formula  symmetry  system  method  cell volume per atom [A^3/atom]
Ba2AlTaO6  Fm-3m  at 5 GPa  DFT (LDA)  12
La2Rh3Ge  R-3m  -1.5% biaxial strain in the (0001) plane  DFT-PBEsol  18
CdZn7S7Se  P3m1  -  Hartree-Fock  23
MgGeN2  R3m  +0.5% uniaxial strain along [0001]  rev-vdW-DF2  12